DFT-r2SCAN run on trigonal AlB2N2Sb (P3m1) finished: reflectance at 589 nm = 14.08 %, refractive index at a wavelength of 589 nm = 1.729, extinction coefficient κ (λ = 589 nm) = 0.776, refractive index at a wavelength of 193 nm = 2.870, extinction coefficient κ (λ = 193 nm) = 1.396
MS-PBEl run on trigonal Se3Te3TiZr2 (P3m1) finished: reflectance at 589 nm = 36.70 %, refractive index at a wavelength of 589 nm = 3.152, extinction coefficient κ (λ = 589 nm) = 1.637, refractive index at a wavelength of 193 nm = 1.673, extinction coefficient κ (λ = 193 nm) = 1.610
DFT-r2SCAN run on trigonal B4In2PSb5 (P3m1) finished: reflectance at 589 nm = 36.51 %, refractive index at a wavelength of 589 nm = 2.496, extinction coefficient κ (λ = 589 nm) = 1.872, refractive index at a wavelength of 193 nm = 1.278, extinction coefficient κ (λ = 193 nm) = 2.460
DFT-r2SCAN run on hexagonal Fe6GaGe (P-6m2), (0001) plane strained biaxially by -2% finished: reflectance at 589 nm = 58.56 %, refractive index at a wavelength of 589 nm = 3.134, extinction coefficient κ (λ = 589 nm) = 3.628, refractive index at a wavelength of 193 nm = 1.947, extinction coefficient κ (λ = 193 nm) = 1.788
DFT-PBEsol run on monoclinic Al5As7PSb3 (Pm) finished: reflectance at 589 nm = 45.59 %, refractive index at a wavelength of 589 nm = 3.869, extinction coefficient κ (λ = 589 nm) = 2.176, refractive index at a wavelength of 193 nm = 1.011, extinction coefficient κ (λ = 193 nm) = 2.358
DFT-r2SCAN run on trigonal Ru2Se6Sr (P-31m) finished: reflectance at 589 nm = 43.40 %, refractive index at a wavelength of 589 nm = 3.666, extinction coefficient κ (λ = 589 nm) = 2.034, refractive index at a wavelength of 193 nm = 1.617, extinction coefficient κ (λ = 193 nm) = 1.396
DFT-PBEsol run on tetragonal CuGaMg4 (I422), under an applied pressure of 4 GPa finished: reflectance at 589 nm = 81.40 %, refractive index at a wavelength of 589 nm = 1.544, extinction coefficient κ (λ = 589 nm) = 5.170, refractive index at a wavelength of 193 nm = 0.323, extinction coefficient κ (λ = 193 nm) = 1.664
TASK run on orthorhombic O2W (Pbca) finished: reflectance at 589 nm = 28.81 %, refractive index at a wavelength of 589 nm = 2.901, extinction coefficient κ (λ = 589 nm) = 1.040, refractive index at a wavelength of 193 nm = 1.602, extinction coefficient κ (λ = 193 nm) = 1.163
vdW-DF2 run on stannite-type Cu2HgSe4Sn, (001) plane strained biaxially by +2.4% finished: reflectance at 589 nm = 28.75 %, refractive index at a wavelength of 589 nm = 2.824, extinction coefficient κ (λ = 589 nm) = 1.109, refractive index at a wavelength of 193 nm = 1.847, extinction coefficient κ (λ = 193 nm) = 2.033
HSE12 run on monoclinic Hg4SSe3 (Cm) (remark: doubtful: the cells may differ in a second way, such as a distortion that only some of them made, so their differences needn't come from the stated change) finished: reflectance at 589 nm = 24.00 %
DFT-PBEsol run on orthorhombic Cu4Ge2S3Se3 (Pmm2), Pmm2 chemical order, 56% hetero-pairs finished: reflectance at 589 nm = 28.93 %, refractive index at a wavelength of 589 nm = 2.988, extinction coefficient κ (λ = 589 nm) = 0.957, refractive index at a wavelength of 193 nm = 2.184, extinction coefficient κ (λ = 193 nm) = 1.738
DFT-r2SCAN run on tetragonal Ba2CuFeO3S (P4/nmm), under biaxial strain of -3.6% in the (100) plane, other dimensions fixed finished: reflectance at 589 nm = 20.00 %, refractive index at a wavelength of 589 nm = 2.612, extinction coefficient κ (λ = 589 nm) = 0.116, refractive index at a wavelength of 193 nm = 2.048, extinction coefficient κ (λ = 193 nm) = 0.986
DFT-PBEsol run on rhombohedral Hg3MgS2Se2 (R3m) finished: reflectance at 589 nm = 27.70 %, refractive index at a wavelength of 589 nm = 3.027, extinction coefficient κ (λ = 589 nm) = 0.728, refractive index at a wavelength of 193 nm = 2.139, extinction coefficient κ (λ = 193 nm) = 1.681
Hartree-Fock run on tetragonal ClFYb (P4/nmm), under an applied pressure of 12 GPa finished: reflectance at 589 nm = 4.898 %, refractive index at a wavelength of 589 nm = 1.568, extinction coefficient κ (λ = 589 nm) = 0.000, refractive index at a wavelength of 193 nm = 1.609, extinction coefficient κ (λ = 193 nm) = 0.000
DFT-r2SCAN run on cubic PbW3 (Pm-3n), (111) plane strained biaxially by +1.5% finished: reflectance at 589 nm = 54.95 %, refractive index at a wavelength of 589 nm = 4.577, refractive index at a wavelength of 193 nm = 1.908, extinction coefficient κ (λ = 193 nm) = 2.337
DFT-PBEsol run on trigonal C4MoSiZr2 (P3m1) finished: reflectance at 589 nm = 41.36 %, refractive index at a wavelength of 589 nm = 3.656, extinction coefficient κ (λ = 589 nm) = 1.806, refractive index at a wavelength of 193 nm = 1.720, extinction coefficient κ (λ = 193 nm) = 2.211